First-principles data

- Ge2SSe (P21/m): PBE hole eff. mass (directional harmonic avg.) 0.467 m0
- AuScF4 (Cmmm): r2SCAN+D3(BJ) (remark: doubtful) hole eff. mass (directional harmonic avg.) 2.322 m0
- 4H-zinc(II) sulfide (P63mc): LDA hole eff. mass (directional harmonic avg.) 0.376 m0 [experimental value: ZnS (phase not stated): hole mass = 0.57 m_e (weighted average)]
- CaAl2HfO6 (Imm2): LDA hole eff. mass (directional harmonic avg.) 1.142 m0
- lanthanum scandate (LaScO3) (P-3m1): mBJ hole eff. mass (directional harmonic avg.) 3.284 m0
- AlPO4 (I-4): LDA (remark: doubtful) hole eff. mass (directional harmonic avg.) 7.008 m0
- ordered In0.5Ga0.5S0.5Se0.5 (P-6m2): PBE+D3 hole eff. mass (directional harmonic avg.) 0.256 m0
- SrSnO2 (P4mm): mBJ hole eff. mass (directional harmonic avg.) 0.709 m0
- cubic perovskite lead metastannate (Pm-3m), P = 3 GPa: PBE (remark: doubtful) hole eff. mass (directional harmonic avg.) 1.462 m0
- boron phosphide (BP) (P-6m2), -2% equibiaxial strain in (0001): LDA (remark: doubtful: the k-points may have missed a band edge, or a crossing of bands) hole eff. mass (directional harmonic avg.) 0.165 m0
- ordered Sr0.5Ca0.5Mo0.5W0.5O4 (I-4), +3% equibiaxial strain in (001): PBEsol (remark: doubtful) hole eff. mass (directional harmonic avg.) 2.615 m0
- ordered Sn0.2Ge0.8S0.2Te0.8 (R3m), +0.75% equibiaxial strain in (11-20): PBE (remark: doubtful) hole eff. mass (directional harmonic avg.) 0.199 m0
- cesium azide (CsN3) (P4/mmm): PBEsol hole eff. mass (directional harmonic avg.) 2.037 m0, G_VRH 5.41 GPa, modulus of elasticity (Hill average) 14.76 GPa, C11 29.38 GPa, C12 8.18 GPa
- matlockite (PbFCl): PBEsol (remark: doubtful) hole eff. mass (directional harmonic avg.) 0.942 m0
- YSc2InN4 (P2/m), uniaxially strained by -0.5% along [001]: r2SCAN hole eff. mass (directional harmonic avg.) 0.430 m0, strain energy E_s 0.344 meV/atom, uniaxial stress σ (positive in tension) -1.628 GPa
- SnC3O8 (C2): mBJ (remark: doubtful) hole eff. mass (directional harmonic avg.) 2.961 m0
- GeC3O8 (C2), uniaxially strained by +2% along [100]: mBJ hole eff. mass (directional harmonic avg.) 2.696 m0
- ordered NaTa0.5Nb0.5O3 (R3), -2% equibiaxial strain in (0001): PBE (remark: doubtful) hole eff. mass (directional harmonic avg.) 2.495 m0
- YScF6 (P-3m1): PBE (remark: doubtful) hole eff. mass (directional harmonic avg.) 3.024 m0
- Ca2SnTiO6 (P4/mmm): PBEsol hole eff. mass (directional harmonic avg.) 1.148 m0
- Sr2TiSnO6 (Fm-3m): AM05 (remark: doubtful) hole eff. mass (directional harmonic avg.) 1.116 m0
- molybdenum trisulphide (MoS3), 2D sheet, uniaxial strain of +0.75% parallel to the shortest primitive vector: PBE (remark: doubtful: the cells may differ in a second way, such as a distortion that only some of them made, so their differences needn't come from the stated change) hole eff. mass (directional harmonic avg.) 4.876 m0, strain energy E_s -0.079 meV/atom
- ordered In0.5GaAl0.5O3 (R3), uniaxially strained by +3% along [0001]: r2SCAN (remark: doubtful) hole eff. mass (directional harmonic avg.) 1.536 m0
- alpha-Bi2SeO5, uniaxially strained by +1.5% along [001]: optB88-vdW hole eff. mass (directional harmonic avg.) 1.683 m0